Compound, Space group, Theory, Result
CuWS₄, "P-1, triclinic", TPSS, density of states within about 0.4 eV of the Fermi level 0.423 states/eV per atom
HfWO₅, "Pmc2₁, orthorhombic", PET-OMAD-S (machine-learned potential), volume 16.9 Å³ per atom